Computed values

VInF3 in Pm-3m | DFT-PBEsol | highest spin moment of any atom: 2.303 Bohr magnetons
TlMnF6 in R-3 | hybrid DFT (HSE06) | highest spin moment of any atom: 3.713 Bohr magnetons
VTl2F6 in Fm-3m | PBEsol+SOC | highest spin moment of any atom: 0.962 Bohr magnetons | highest atom-resolved orbital moment mL in absolute value: 0.068 Bohr magnetons
TaRuVO6 in P42nm | DFT-PBEsol | highest spin moment of any atom: 0.154 Bohr magnetons